[r²SCAN] Sn2AsS [R-3m]: V/N = 23.9 Å³ per atom
[r²SCAN] Os2Eu2Si2B [C2/m]: electric field gradient V_zz at Eu = -5.29 ×10²¹ V/m², electric field gradient asymmetry η at the europium nucleus = 0.19, Eu NQCC (absolute value) = 116 MHz, Eu NQR frequency ν_NQR (highest line) = 34.4 MHz, electric field gradient V_zz at Si = 4.47 ×10²¹ V/m², electric field gradient asymmetry η at the silicon nucleus = 0.74